1. diamond (carbon), substitutional magnesium neighboring substitutional boron, charge 0, spin 1/2, about Cs symmetry, nucleus: C with 3 C at 1.48 to 1.50 Å and 1 Mg at 1.92 Å, with the most spin: hybrid DFT (HSE06) smallest-magnitude principal component of the carbon-13 HFC tensor 27.9 MHz, intermediate-magnitude principal value of the ¹³C hyperfine tensor 28.2 MHz, largest-magnitude principal value of the ¹³C hyperfine tensor 200 MHz, core spin-polarisation contribution to the ¹³C Fermi contact term -67.2 MHz
2. 4H-SiC (P63mc), Si on C's site next to interstitial O, 4H polytype, charge +1, spin 1/2, on the quasi-cubic site of C, about C1 symmetry, nucleus: C with 4 Si at 1.87 to 1.89 Å, 5.91 Å from the atom with the most spin: hybrid DFT (HSE06) (remark: this charge is never the stable one) smallest-magnitude principal component of the carbon-13 HFC tensor 13.8 MHz, intermediate-magnitude principal value of the ¹³C hyperfine tensor 13.8 MHz, largest-magnitude principal value of the ¹³C hyperfine tensor 21.3 MHz, core spin-polarisation contribution to the ¹³C Fermi contact term -2.22 MHz